DFT results

At the r2SCAN level, an O atom (bonded to 3 Ga; 2.73 Å from the defect) (the higher in coupling of 2 such) at an O vacancy with one H 2.9 Å away (charge -1; as H on metal; the missing O was bonded to 3 Ga; the metals nearest to the vacant site are Ga at 1.5 Å, Ga at 1.6 Å, Ga at 2.1 Å, Ga at 3.1 Å and Ga at 3.5 Å) in a-Ga-Zn-O (cation ratio Ga:Zn = 5:1) (remark: such values missed their lab check; a learned potential made the glass; metals trap two of the electrons) shows a ¹⁷O quadrupole coupling constant (C_Q) of 5.75 MHz and a ηQ of 0.27.